Calculations on cubic Be<sub>2</sub>Ge (Fm-3m) (ε<sub>biax</sub> = +0.75% in the (110) plane) with PBEsol yield a minimum optical phonon frequency ω<sub>min</sub> at the Γ point (imaginary modes negative) of 354.6 cm-1.
With SevenNet-l3i5 (machine-learned potential), we obtain for tetragonal Ti<sub>3</sub>SnPb<sub>2</sub>O<sub>9</sub> (P4/mmm) a minimum optical phonon frequency ω<sub>min</sub> at the Γ point (imaginary modes negative) of -195.1 cm-1.
Calculations on C15 ScAl2 (Fd-3m) (at 5 GPa) with PET-OMAD-S (machine-learned potential) yield a minimum optical phonon frequency ω<sub>min</sub> at the Γ point (imaginary modes negative) of 151.4 cm-1.
Calculations on orthorhombic SiSe<sub>2</sub> (ε<sub>biax</sub> = -0.75% in the (001) plane) with r²SCAN+D3(BJ) yield a minimum optical phonon frequency ω<sub>min</sub> at the Γ point (imaginary modes negative) of 54.70 cm-1.
With PBEsol, we obtain for cubic Ti<sub>2</sub>SrPbO<sub>6</sub> (Fm-3m) (remark: doubtful) a minimum optical phonon frequency ω<sub>min</sub> at the Γ point (imaginary modes negative) of -115.7 cm-1.
Calculations on a sheet of In2S3 with LDA yield a minimum optical phonon frequency ω<sub>min</sub> at the Γ point (imaginary modes negative) of -86.70 cm-1.
With MACE-MPA-0 (machine-learned potential), we obtain for orthorhombic Sn<sub>2</sub>CdMgO<sub>6</sub> (Pmn2<sub>1</sub>) a minimum optical phonon frequency ω<sub>min</sub> at the Γ point (imaginary modes negative) of -47.76 cm-1.
With PET-OMat-S (machine-learned potential), we obtain for trigonal Mg<sub>3</sub>Hg<sub>3</sub>SeTe<sub>5</sub> (P3m1) a minimum optical phonon frequency ω<sub>min</sub> at the Γ point (imaginary modes negative) of 16.34 cm-1.
With LDA, we obtain for a sheet of GeSe a minimum optical phonon frequency ω<sub>min</sub> at the Γ point (imaginary modes negative) of 24.79 cm-1.
With PBEsol, we obtain for a sheet of CuSe (on the lattice of FeSe) a minimum optical phonon frequency ω<sub>min</sub> at the Γ point (imaginary modes negative) of 118.8 cm-1.
With PBEsol, we obtain for C (R-3) a minimum optical phonon frequency ω<sub>min</sub> at the Γ point (imaginary modes negative) of 720.5 cm-1.
With PET-OMat-S (machine-learned potential), we obtain for tetragonal In<sub>4</sub>PAs<sub>3</sub> (I-42m) a minimum optical phonon frequency ω<sub>min</sub> at the Γ point (imaginary modes negative) of 55.84 cm-1.